Computed values

[DFT-r2SCAN] amorphous InGaZnO4, In atom (neighbours O at 2.11, 2.15, 2.17, 2.17, 2.21 and 2.34 Å; nearest metal Zn at 3.06 Å; 5.49 Å from the defect) at an O vacancy holding one H (charge 0; as H on metal; the missing O was bonded to 1 In and 3 Zn; nearest metals In at 1.6 Å, Zn at 2.2 Å, Zn at 2.3 Å, Zn at 3.0 Å and In at 3.2 Å) (remark: a learned potential made the glass; it may ionize in a larger cell; this form is never the stable one in HSE06): s-projected atomic spin population (PAW sphere) = 0.007 electrons, p-electron spin moment of the atom within its PAW sphere = 0.003 electrons, spin-up minus spin-down d occupation in the atom's PAW sphere = 0.001 electrons
[HSE06 on r²SCAN geometries] amorphous Ga-Zn-O with Ga:Zn = 1:5, Zn atom (neighbours O at 1.95, 1.95, 2.03 and 2.06 Å; nearest metal Ga at 2.72 Å; 4.51 Å from the defect) at interstitial H (charge 0; as H on metal; nearest metals Zn at 1.7 Å, Zn at 1.8 Å, Zn at 3.0 Å, Zn at 3.2 Å and Zn at 3.3 Å) (remark: a learned potential made the glass; this form is never the stable one in HSE06): s-projected atomic spin population (PAW sphere) = -0.001 electrons, p-electron spin moment of the atom within its PAW sphere = -0.001 electrons, spin-up minus spin-down d occupation in the atom's PAW sphere = 0.002 electrons
[HSE06 on r²SCAN geometries] amorphous multicomponent oxide with In, Ga and Zn cations in a mole ratio of 1:2:1, O atom (neighbours Ga at 1.86 Å (which has 4 O), Zn at 1.89 Å (5 O), Ga at 1.92 Å (3 O), Zn at 2.41 Å (5 O); 2.72 Å from the defect) at an O vacancy (charge +1; the missing O was bonded to 2 Ga and 1 Zn; nearest metals Ga at 1.6 Å, Zn at 2.6 Å, Ga at 2.7 Å, Ga at 2.9 Å and Ga at 3.1 Å) (remark: a learned potential made the glass; this form is never the stable one in HSE06): s-projected atomic spin population (PAW sphere) = 0.009 electrons, p-electron spin moment of the atom within its PAW sphere = 0.052 electrons
[HSE06 on r²SCAN geometries] amorphous Ga-Zn-O with Ga:Zn = 1:1, O atom (neighbours Ga at 1.79 Å (which has 3 O), Zn at 1.94 Å (5 O), Zn at 1.97 Å (4 O); 2.89 Å from the defect) at an O vacancy (charge +1; the missing O was bonded to 3 Ga; nearest metals Ga at 1.6 Å, Ga at 1.9 Å, Ga at 2.7 Å, Zn at 3.2 Å and Zn at 3.2 Å) (remark: a learned potential made the glass; this form is never the stable one in HSE06): s-projected atomic spin population (PAW sphere) = 0.003 electrons, p-electron spin moment of the atom within its PAW sphere = 0.083 electrons
[LAK on r²SCAN geometries] amorphous Ga2O3, Ga atom (neighbours O at 1.84, 1.86, 1.86 and 1.86 Å; nearest metal Ga at 3.08 Å; 4.13 Å from the defect) at an O vacancy holding one H (charge 0; as H on metal; the missing O was bonded to 3 Ga; nearest metals Ga at 1.7 Å, Ga at 1.9 Å, Ga at 2.1 Å, Ga at 2.8 Å and Ga at 3.1 Å) (remark: a learned potential made the glass; this form is never the stable one in HSE06): s-projected atomic spin population (PAW sphere) = 0.011 electrons, p-electron spin moment of the atom within its PAW sphere = 0.008 electrons, spin-up minus spin-down d occupation in the atom's PAW sphere = 0.001 electrons